Calculated properties

Crystal	Symmetry	Case	Theory	Result	experimental value
CrMnPt6	P4/mmm	-	LAK	net moment 1.05 μB per atom	-
cadmium selenide (CdSe)	R-3m	-	r2SCAN+D3(BJ)	calculated smallest direct gap 0.796 eV	CdSe (hexagonal, P63mc): band gap 1.74 eV
vanadium zirconium sulfide V4ZrS10	P-3m1	-	rev-vdW-DF2	density 3.833 g/cm³; mean distance to the nearest neighbour 2.399 Å; lattice constant a 3.294 Å; lattice constant c 28.39 Å; mean distance from the V site to its 6 nearest neighbours 2.372 Å	-
B2PSb	Pmc21	-	r²SCAN	energy of formation 0.02 eV per atom	-
Pd3Cd	Pm-3m	-	r²SCAN	density of states within about 0.2 eV of the Fermi level 0.932 states/eV per atom	-
Fe6SiC2F6	P-31m	in the Ti6SiC2F6 lattice	PBEsol+DMFT	largest lasting moment of a d shell in the paramagnet 3.151 μB; largest instantaneous moment of a d shell 3.329 μB	-
Mn-Fe-Co compound MnFe2Co2	Fmm2	shear strain of +3.38% between the [010] and [001] directions	AM05	net moment 1.91 μB per atom	-
Nb3Cu	P4/nmm	-	PBEsol+SOC	density of states within about 0.2 eV of the Fermi level 0.908 states/eV per atom	-
Mg2HgSe2Te	Cm	-	r²SCAN	mean electron mass 0.17 electron masses	-
niobium molybdenum sulfide NbMoS4	R3m	under 3 GPa pressure	GFN1-xTB (tight binding)	volume 16.0 Å³ per atom	-
Li-Nb-Ir-Al compound LiNbIrAl	P-42m	+1.6% biaxial strain parallel to (100)	PBEsol	density of states within about 0.4 eV of the Fermi level 0.272 states/eV per atom; energy relative to the unstrained cell 5.354 meV/atom; mean in-plane stress, positive in tension 3.623 GPa	-
potassium magnesium copper telluride KMgCuTe2	P2/c	-	HSE06	calculated band gap 2.70 eV	-